Compound; Space group; Method; Result
TiZr4ScSi4; P4/m; r²SCAN; "shortest Si–Si bond length 2.45 Å; shortest Ti–Si bond length 2.74 Å; shortest Zr–Si bond length 2.75 Å; shortest Sc–Si bond length 2.78 Å"
ZnPdNd; P-62m; r²SCAN; "shortest Pd–Zn bond length 2.66 Å; shortest Nd–Pd bond length 2.99 Å"
Gd2H2I3Cl; P3m1; r2SCAN+rVV10; "shortest Gd–H bond length 2.29 Å; shortest Gd–Cl bond length 2.83 Å; shortest H–I bond length 3.11 Å; shortest Gd–I bond length 3.13 Å"
BaCaRh2In4; Amm2; r²SCAN; "shortest Rh–In bond length 2.75 Å; shortest Ba–Rh bond length 2.93 Å; shortest Ca–Rh bond length 2.95 Å"
CuRh2Ca2; Immm; r²SCAN; "shortest Rh–Cu bond length 2.54 Å; shortest Ca–Rh bond length 2.98 Å"
V2Ti4N3S3; C2/c; r²SCAN; "shortest Ti–N bond length 2.07 Å; shortest V–N bond length 2.12 Å; shortest V–S bond length 2.44 Å"
BaCaAu2In; I-4m2; r²SCAN; "shortest Au–Au bond length 2.81 Å; shortest Au–In bond length 2.98 Å; shortest Ca–Au bond length 2.98 Å; shortest Ba–Au bond length 3.56 Å"
Co3La8; R-3; r²SCAN; shortest La–Co bond length 2.72 Å
Cs4SeF2; Cmcm; r2SCAN+rVV10; "shortest Cs–F bond length 2.82 Å; shortest Cs–Se bond length 3.44 Å"
Fe2SrKI8; P1; r2SCAN+U+rVV10; "shortest Fe–I bond length 2.62 Å; shortest Sr–I bond length 3.25 Å; shortest K–I bond length 3.51 Å"
Bi3AgBa; Pmn21; r2SCAN+rVV10; "shortest Ag–Bi bond length 2.85 Å; shortest Ba–Bi bond length 3.42 Å"
YBa2PoO6; R-3; r²SCAN; "shortest Po–O bond length 2.15 Å; shortest Y–O bond length 2.23 Å; shortest Ba–O bond length 2.75 Å"
NaHF2; I4/mcm; r²SCAN; "shortest H–F bond length 1.14 Å; shortest Na–F bond length 2.42 Å"
TmErO2S; P3m1; r²SCAN; "shortest Tm–O bond length 2.22 Å; shortest Er–O bond length 2.23 Å; shortest Tm–S bond length 2.83 Å"
Np2GdO2Se3; I4/mmm; r²SCAN; "shortest Np–O bond length 2.35 Å; shortest Gd–Se bond length 2.81 Å"
RuAcGeN; P4/nmm; r²SCAN; "shortest Ge–N bond length 1.93 Å; shortest Ru–Ge bond length 2.42 Å; shortest Ac–N bond length 2.51 Å"
TmP; Fm-3m; r²SCAN; shortest Tm–P bond length 2.79 Å
Ni9Cr2Sb; P4/mmm; r²SCAN; "shortest Cr–Ni bond length 2.48 Å; shortest Ni–Ni bond length 2.49 Å; shortest Ni–Sb bond length 2.54 Å"
YNa2Cl5; Cmcm; r2SCAN+rVV10; "shortest Y–Cl bond length 2.56 Å; shortest Na–Cl bond length 2.72 Å"
Cu3Ni2Mg; P6/mmm; r²SCAN; "shortest Cu–Cu bond length 2.37 Å; shortest Ni–Cu bond length 2.43 Å; shortest Mg–Ni bond length 2.73 Å"
In3Ti4Hf2; C2/m; r²SCAN; "shortest Ti–Ti bond length 2.89 Å; shortest Ti–In bond length 2.93 Å; shortest Hf–In bond length 2.97 Å"
Ti8C3N2; C2/m; r²SCAN; "shortest Ti–N bond length 2.07 Å; shortest Ti–C bond length 2.08 Å"
Ga3ZnIr4La2; P-4m2; r²SCAN; "shortest Ir–Ga bond length 2.49 Å; shortest Ir–Zn bond length 2.54 Å; shortest La–Ga bond length 3.27 Å"
ReFeF6; C2/m; r2SCAN+U; "shortest Re–F bond length 1.96 Å; shortest Fe–F bond length 2.05 Å"